Computed values

YK2O6I (Fm-3m) by PBEsol => formation energy -1.82 eV per atom
Ir3Se2Te4 (C2/m) by PBEsol => formation energy -0.32 eV per atom